## La3Cu2Ga4 (Cm)
r2SCAN results
bulk modulus: 59 GPa

## GdBiO4 (P21/c)
r2SCAN results
bulk modulus: 129 GPa

## C8H20N6O4S2 (P-1, no. 2)
r2SCAN+rVV10 results
bulk modulus: 18 GPa

## YbMnSb2 (P4/nmm, no. 129)
r2SCAN results
bulk modulus: 46 GPa

## MnCoRhSi (F-43m, no. 216)
r2SCAN results
bulk modulus: 223 GPa

## MgCoGe2O6 (P-1, no. 2)
r2SCAN+U results
bulk modulus: 133 GPa

## NaLaGa4S8 (Fddd, no. 70)
r2SCAN results
bulk modulus: 40 GPa

## SrCu3Zr4O12 (Im-3, no. 204)
r2SCAN results
bulk modulus: 201 GPa

## K2Cr2O7 (C2/c)
r2SCAN results
bulk modulus: 24 GPa

## Zr2Pt2SnGe (Pm, no. 6)
r2SCAN results
bulk modulus: 151 GPa

## Ba2In2Sn2As (C2/m, no. 12)
r2SCAN results
bulk modulus: 29 GPa

## BaRuF6 (P-1, no. 2)
r2SCAN results
bulk modulus: 42 GPa